First-principles data

Nb3Ru2Mo2 (R-3m) was studied in optB86b-vdW, where its calculated energy gap equals 0.0 eV.